First-principles data

BaSr5In6 (space group Cmmm)
functional: DFT-r2SCAN
bare plasma frequency ωpl: 4.54 eV
Fermi velocity vF (rms): 7.45 ×10⁵ m/s
interconnect figure of merit ρλ: 18.7 ×10⁻¹⁶ Ω m²
minimum plasma frequency: 3.61 eV
ωp,max: 5.02 eV
ρλ along the most favorable axis: 15.4 ×10⁻¹⁶ Ω m²